First-principles data

Formula  Symmetry  Case  Method  Remark  Result
trigonal GaAl$_2$P$_3$  P3m1  +1% uniaxial deformation along [0001]  GW (G0W0 from PBE)  -  theoretical smallest valence-to-conduction band gap at the same k-point 2.901 eV
tetragonal Li$_3$SbTe$_4$  I$\bar{4}$2m  -  hybrid DFT (HSE06)  -  theoretical smallest valence-to-conduction band gap at the same k-point 1.639 eV
monoclinic NaLiCdO$_2$  C2/m  -  GW (G0W0 from r2SCAN)  -  theoretical smallest valence-to-conduction band gap at the same k-point 2.644 eV
cubic Mg$_6$TiO$_8$  Fm$\bar{3}$m  +1.5% axial strain along [001] at fixed cross-section  hybrid DFT (HSE06)  -  theoretical smallest valence-to-conduction band gap at the same k-point 5.575 eV; total energy per atom referenced to zero strain 1.702 meV/atom; uniaxial stress σ (positive in tension) 3.556 GPa
Mg3HgSe4  P-43m  +2.4% biaxial strain in the (111) plane  hybrid DFT (HSE06)  -  theoretical smallest valence-to-conduction band gap at the same k-point 2.049 eV
monoclinic ScY$_2$AlN$_4$  P2/m  -  DFT-LDA  doubtful: the gap is so narrow that the bands may be crossed or inverted  theoretical smallest valence-to-conduction band gap at the same k-point 0.088 eV
Cs2PdS2  Immm  -  DFT (PBEsol)  -  theoretical smallest valence-to-conduction band gap at the same k-point 1.435 eV
orthorhombic Al$_2$NP  Pmc2$_1$  -1.5% uniaxial deformation along [010]  B3LYP  -  theoretical smallest valence-to-conduction band gap at the same k-point 2.253 eV
rhombohedral CuGePS  R3m  under +3.38% shear between [1$\bar{1}$00] and [11$\bar{2}$0]  HISS  doubtful  theoretical smallest valence-to-conduction band gap at the same k-point 1.088 eV
rhombohedral AlRhF$_6$  R$\bar{3}$  +3% axial strain along [1$\bar{1}$00] at fixed cross-section  DFT-LDA  -  theoretical smallest valence-to-conduction band gap at the same k-point 1.566 eV
Cs2AuAs  Cmcm  -  hybrid DFT (HSE06)  -  theoretical smallest valence-to-conduction band gap at the same k-point 1.607 eV
tetragonal BaO$_2$  I4/mmm  -1% uniaxial deformation along [100]  DD-r2SCANH  -  theoretical smallest valence-to-conduction band gap at the same k-point 5.152 eV
tetragonal NaScW$_2$O$_8$  I$\bar{4}$  -  hybrid DFT (HSE06)  -  theoretical smallest valence-to-conduction band gap at the same k-point 4.972 eV
trigonal AlSiCN  P3m1  at a pressure of 4 GPa  evGW0@r2SCAN  -  theoretical smallest valence-to-conduction band gap at the same k-point 6.197 eV
Cs2K2OAt2  I4/mmm  on the lattice of Cs2Rb2OAt2  hybrid DFT (HSE06)  -  theoretical smallest valence-to-conduction band gap at the same k-point 2.162 eV
Cs2P2SO5  Imm2  +1% biaxial strain in the (001) plane  rSCAN  -  theoretical smallest valence-to-conduction band gap at the same k-point 4.705 eV